Calculated properties

TlPd2TiO5 in Pmmm by DFT (r2SCAN) => density 7.83 g/cm³, cohesive energy (E_coh) 4.74 eV atom⁻¹, D(EF) 0.212 per eV per atom
LaO(O₂) in Cmcm, (041)-oriented surface by DFT (r2SCAN) => E_surf 0.73 J m⁻²
WSbO5 in P-1 by r2SCAN+rVV10 => cell volume per atom 11.5 Å³/atom
SrZr2O5 in P1 by DFT (r2SCAN) => cell volume per atom 14.1 Å³/atom
Ga₂B in I4/mmm by DFT (r2SCAN) => net spin moment 0.00 μB/atom
Gd₄NiCr₂TiO₁₂ in P1̄ by DFT (PBEsol) => bulk modulus K 195 GPa
Co2Sb2Se5 in Pmc21 by r2SCAN+rVV10 => density 6.64 g/cm³, energy above the lowest-energy combination of other phases 116 meV atom⁻¹, cohesive energy (E_coh) 3.44 eV atom⁻¹, D(EF) 0.29 per eV per atom
Zr₂TaBC₂ in C2/m by DFT (r2SCAN) => density 8.77 g/cm³, cohesive energy (E_coh) 7.70 eV atom⁻¹, D(EF) 0.249 per eV per atom